Simulation summary

orthorhombic ordered BaS0.25Se0.75 (space group Cmmm, orthorhombic), +2.4% biaxial strain parallel to (100), zero out-of-plane strain | PBEsol | lowest optical phonon frequency at Γ (imaginary shown as negative) 54.66 1/cm | average high-frequency dielectric constant 5.241 | long-wavelength refractive index n_∞ averaged over polarisation directions 2.289
orthorhombic ordered Ba0.25Sr0.75S (space group Cmmm, orthorhombic) | r2SCAN | lowest optical phonon frequency at Γ (imaginary shown as negative) 77.98 1/cm | average κ_L at 300 K 6.295 W/(m K) | average lattice thermal conductivity of the isotopically pure crystal at 300 K 6.330 W/(m K)
tetragonal Zr2AuZn (space group P4/mmm, tetragonal) | PBEsol | lowest optical phonon frequency at Γ (imaginary shown as negative) 89.39 1/cm
monoclinic ScAgSSe (space group Cm, monoclinic), -3% (010) biaxial strain | MACE-MPA-0 (machine-learned potential) | lowest optical phonon frequency at Γ (imaginary shown as negative) 60.68 1/cm
trigonal ZnNbF6 (space group P312, trigonal), at a pressure of 10 GPa | SevenNet-l3i5 (machine-learned potential) | lowest optical phonon frequency at Γ (imaginary shown as negative) 81.11 1/cm
rhombohedral ordered Cs0.5K0.5Br (space group R-3m, rhombohedral), at a pressure of 3 GPa | PBEsol | lowest optical phonon frequency at Γ (imaginary shown as negative) 78.48 1/cm
tetragonal Zr4AuIn3 (space group P4/mmm, tetragonal) | PBEsol | lowest optical phonon frequency at Γ (imaginary shown as negative) 54.27 1/cm | phonon-induced electrical resistivity parallel to the basal plane at 300 K 18.03 micro-ohm cm | ρ_c (phonon-limited, 300 K) 65.64 micro-ohm cm | electronic MFP λ_e (T = 300 K) 7.283 nm
rhombohedral Pt4Pd (space group R-3m, rhombohedral) | EAM (force field) | lowest optical phonon frequency at Γ (imaginary shown as negative) 43.11 1/cm
monoclinic Ba4SrAu2S7O (space group Cm, monoclinic), +3% (100) biaxial strain | PBEsol | lowest optical phonon frequency at Γ (imaginary shown as negative) 45.00 1/cm
tetradymite (Bi2Te2S), shear strain of +1.2% between the [11-20] and [0001] directions | r2SCAN+rVV10 | lowest optical phonon frequency at Γ (imaginary shown as negative) 35.77 1/cm
orthorhombic Lu2NiZnSi2 (space group Pmm2, orthorhombic) | PBEsol (remark: doubtful: it relaxed to a cell whose proportions differ from the given one's by over 8%) | lowest optical phonon frequency at Γ (imaginary shown as negative) 88.21 1/cm
rhombohedral BeZn3Se3Te (space group R3m, rhombohedral) | PBEsol | lowest optical phonon frequency at Γ (imaginary shown as negative) 40.40 1/cm